Computed values

When NdZnAl in P-62m is calculated with PET-OMat-S (machine-learned potential), the bulk modulus K is 64 GPa.
When FeGa2Al6 in P-62m is calculated with PET-OMat-S (machine-learned potential), the bulk modulus K is 82 GPa.
When LuAuO<sub>2</sub> in R-3m is calculated with r²SCAN, the bulk modulus K is 133 GPa.
When Zn2Fe3Ge in R-3m is calculated with PET-OMat-S (machine-learned potential), the bulk modulus K is 127 GPa.